Co [P6<sub>3</sub>/mmc], [0001] tensile test under a steady hydrostatic tensile preload of 2 GPa, otherwise free to deform, stress and strain zeroed after preloading by PBEsol => distance between the Co-Co neighbours that the load stretches most (at 0% tensile strain) 2.446 Å, distance between the Co-Co neighbours that the load stretches most (at 1% tensile strain) 2.461 Å, distance between the Co-Co neighbours that the load stretches most (at 2.5% tensile strain) 2.483 Å, distance between the Co-Co neighbours that the load stretches most (at 5% tensile strain) 2.521 Å, distance between the Co-Co neighbours that the load stretches most (at 7.5% tensile strain) 2.559 Å, distance between the Co-Co neighbours that the load stretches most (at 10% tensile strain) 2.598 Å
CoFe [Pm-3m], shear plane (112), shear direction [-1-11], remaining stresses zero by PBEsol => distance between the Co-Co neighbours that the load stretches most (at 0% shear strain) 2.802 Å, distance between the Co-Co neighbours that the load stretches most (at 1.4% shear strain) 2.825 Å, distance between the Co-Co neighbours that the load stretches most (at 3.5% shear strain) 2.861 Å, distance between the Co-Co neighbours that the load stretches most (at 7% shear strain) 2.922 Å, distance between the Co-Co neighbours that the load stretches most (at 10.5% shear strain) 2.983 Å, distance between the Co-Co neighbours that the load stretches most (at 14% shear strain) 3.047 Å